First-principles data

With r²SCAN, we obtain for a neutral missing Pb atom (v_Pb) in PbGeC₂ [P4̄m2] (pure-element reservoirs, 32-atom supercell) (remark: doubtful: it includes the strain energy of another functional's geometry) a defect formation energy of 4.01 eV.
With PBEsol, we obtain for a (112̄0) slab of PtNi [P6̄m2] (thickness t = 9.4 Å) a surface energy of 2.25 J/m².
Calculations on Bi₂AuAgK₄ [C2/m] with PBE (remark: doubtful) yield a static permittivity of 16.1.
With PET-OMat-S (machine-learned potential), we obtain for AlZnMn₂ [P4/mmm] an energy of formation of -0.14 eV per atom.
Calculations on Zn₆CdMgO₈ [Cm] with LDA yield a hole mass (harmonic mean over directions) of 0.614 m_e and an energy of mixing from CdZn3O4 and MgZn3O4 in the Pm structure of 2.001 meV/atom.
Calculations on BiYCl₆ [P4/mmm] with PET-MAD-S 1.6 (machine-learned potential) yield a volume of 38.1 Å³ per atom.
Calculations on an ultrathin sheet of GaS [R3̄m] (4-layer stack) with LDA yield an ionization potential of 5.73 eV. Measurements on GaS (P63/mmc) find an ionisation energy of 6.5 eV.
With PBEsol, we obtain for an ultrathin sheet of SnGeBi₂Sb₂Te₈ (remark: doubtful: it includes the strain energy of another functional's geometry) an energy of mixing from SnBiSbTe4 and GeBiSbTe4 as such sheets of 3.171 meV/atom.
With MACE-MPA-0 (machine-learned potential), we obtain for a neutral missing N atom (v_N) (site 2 of 4) in ordered In₀.₂₅Al₀.₇₅N [P3m1] (pure-element reservoirs, 32-atom supercell) a defect formation energy of 3.83 eV.
With PBEsol+D3(BJ), we obtain for N substituting for S in Sn2SSe3 [P3m1] (1 in 4) (remark: doubtful) a net spin moment of the cell of 0.222 μB and a largest spin moment on one atom of 0.229 μB.
Calculations on Na-site Mg (Mg_Na) in AlNaI₄ [Pnma] (sublattice concentration 1/4) with PBEsol yield a substitution energy of 2.16 eV.
Calculations on a (001) slab of ε-Ti₂N [P4₂/mnm] (thickness t = 7.5 Å) with LDA yield a surface energy of 3.26 J/m².